First-principles data

Task: estimate the r2SCAN result for Sr2RuAlO6 in #225 (remark: not the ground state).
Answer: ΔH_f -2.61 eV atom⁻¹

Q: What does LDA give for Ba2TaSnO6 in P4/mmm (remark: doubtful: it includes the strain energy of another functional's geometry)?
A: The ΔH_f is -2.91 eV atom⁻¹.

Q: What does optB88-vdW give for Mg2Pd2Zn in Immm (remark: doubtful: it includes the strain energy of another functional's geometry)?
A: The ΔH_f is -0.59 eV atom⁻¹.

Q: What does PET-OMAD-S (machine-learned potential) give for In3GaAlP5 in #44?
A: The ΔH_f is -0.30 eV atom⁻¹.

Task: estimate the PET-MAD-S 1.6 (machine-learned potential) result for AgCuIn2Te4 in #82.
Answer: ΔH_f -0.37 eV atom⁻¹

Q: What does r2SCAN give for SrCaAg2Ga2 in P-3m1?
A: The ΔH_f is -0.39 eV atom⁻¹.

Q: What does HSE06 give for Fe3NiB2 in #42?
A: The ΔH_f is -0.15 eV atom⁻¹.

Task: estimate the r²SCAN+rVV10 result for PbB2GeO6 in #148.
Answer: ΔH_f -2.17 eV atom⁻¹

Q: What does SCAN give for W2MoSi6 in #21 (remark: doubtful: it includes the strain energy of another functional's geometry)?
A: The ΔH_f is -0.28 eV atom⁻¹.

Q: What does HSE06 give for CdHg4S3Te2 in #160?
A: The ΔH_f is -0.28 eV atom⁻¹.

Q: What does rSCAN give for BaAl2Se4 in #97 (remark: doubtful: it includes the strain energy of another functional's geometry)?
A: The ΔH_f is -1.52 eV atom⁻¹.

Task: estimate the MS1 result for Pb3S2Se in Immm.
Answer: ΔH_f -0.49 eV atom⁻¹

Task: estimate the MACE-MPA-0 (machine-learned potential) result for Lu2Rh3Ge in #166.
Answer: ΔH_f -0.95 eV atom⁻¹

Task: estimate the HSE06 result for ScNbP2 in R3m.
Answer: ΔH_f -1.38 eV atom⁻¹

Q: What does HSE06 give for HfZr3P2 in #107?
A: The ΔH_f is -1.08 eV atom⁻¹.

Q: What does r2SCAN give for KNaIn2IBr3 in #6?
A: The ΔH_f is -1.32 eV atom⁻¹.

Task: estimate the LDA result for Zn3CdSSe3 in R3m (remark: doubtful: it includes the strain energy of another functional's geometry).
Answer: ΔH_f -0.44 eV atom⁻¹

Task: estimate the PBEsol result for Cd4ZnHgSe6 in #8.
Answer: ΔH_f -0.51 eV atom⁻¹

Q: What does HSE06 give for ZrTiMo2N2 in #6 (remark: doubtful: it includes the strain energy of another functional's geometry)?
A: The ΔH_f is -0.85 eV atom⁻¹.

Q: What does r2SCAN give for Mn3Ge4S3Se4 in #160 (remark: not the ground state)?
A: The ΔH_f is -0.47 eV atom⁻¹.

Task: estimate the PBEsol result for LaNiSi2 in R-3m.
Answer: ΔH_f -0.83 eV atom⁻¹

Task: estimate the SG4 result for Zr2CdZn6 in #191.
Answer: ΔH_f -0.19 eV atom⁻¹

Q: What does PBEsol give for Zr2IrNi3 in #166?
A: The ΔH_f is -0.58 eV atom⁻¹.

Task: estimate the HSE06+D3(BJ) result for Rh3P3I5Br in #157.
Answer: ΔH_f -0.67 eV atom⁻¹